First-principles data

Calculations on tricarbonyl(trimethylenemethane)ruthenium adsorbed on a full inhibitor layer of methanesulfonic acid (bound by MeSO3H + OH* → CH3SO3* + H2O; 3.4 per nm²) on amorphous SiO2 with 4.1 OH per nm² (1.45 nm² cell) with r²SCAN+rVV10 (remark: one patch of a glass that a learned potential made; the slab has a lower form) yield a d_min(O_molecule–Si_surface) of 3.18 Å, a Ru height of the precursor above the pristine layer's top heavy atom of 0.7 Å and a net molecular charge in the adsorbed state (Bader partitioning) of 0.00 e. With r²SCAN+rVV10, we obtain for ethanol adsorbed on Si(100)-(2×1):H with one H per dimer atom (1.18 nm² supercell) a d_min(O_molecule–Si_surface) of 3.26 Å.